Calculated properties

Compound; Space group; Method; Computed smallest valence-to-conduction band gap at the same k-point [eV]
Mg2CdZn2S5; I-4m2; HSE06; 3.461